MgCu2SiSe4 [Pmn2_1], Sb replacing Se (site 1 of 3), site fraction 1/16 by r²SCAN → lattice parameter a 7.922 angstrom, lattice constant b 6.874 angstrom, unit-cell edge length c 6.559 angstrom, mean distance between the dopant and its 4 nearest neighbours 2.581 angstrom, ΔV/V (per-atom volumes) 1.641 %
ZrMn2B2(100) slab [I4/mmm], 11.8 Å thick layer by DFT-LDA (remark: doubtful: it includes the strain energy of another functional's geometry) → surface energy 3.66 J/m²
CaNiSi2, (11-20) thin film, ~8 Å thick, indexed on the ordered crystal's axes, outermost Ca replaced by Sr by SG4 → near-Fermi-level density of states (DOS, window half-width ≈ 0.2 eV) 0.428 states/eV per atom
Fr2WOCl5 [I4mm] by GGA-PBEsol → formation energy from the elements -1.64 eV/atom
Ba3Mn2CoO9 [R3m], neutral O vacancy (site 1 of 3), relative to the pure elements, supercell of 30 atoms by r²SCAN (remark: doubtful) → ΔEf 4.65 eV
SrTiIr [P4/nmm], (100) surface, 4.3 Å film by r²SCAN → mean nearest-neighbor separation 2.617 angstrom, slab thickness between the outermost nuclei 2.662 angstrom, smallest interatomic separation 2.380 angstrom
NbFe8Al3 [P3m1], neutral Al vacancy (next to 3 Al, 12 Fe and 1 Nb), 36-atom supercell by GGA-PBEsol → near-Fermi-level density of states (DOS, window half-width ≈ 0.4 eV) 1.079 states/eV per atom, spin polarization near the Fermi level -0.85 %, total spin moment ms of the cell 26.57 Bohr magnetons, maximum local spin moment 1.470 Bohr magnetons
Ag3Ga2, (0001) thin film, film thickness ~11 Å by DFT-LDA → near-Fermi-level density of states (DOS, window half-width ≈ 0.2 eV) 0.272 states/eV per atom